Simulation summary

Q: What does DFT (PBEsol) give for the Cu_C defect in 4H-silicon carbide (space group P6_3mc) (neutral defect at the carbon k site in 4H, 3 unpaired spins) (remark: its small supercell probably lowers the symmetry; from a small supercell, whose images affect the defect strongly)?
A: The distance from Cu to Si (the 4 nearest Si) is 2.12 Å and the stretching force constant between Cu and Si (the 4 nearest Si) is 12.5 eV/Å².

Q: What does HSE06 hybrid DFT give for the Cu_Ge defect in zinc-blende GeSi (ordered cell, defect charge -1) (remark: rough, as its electronic state depends on the k-points)?
A: The distance from Cu to Si (the 4 nearest Si) is 2.29 Å.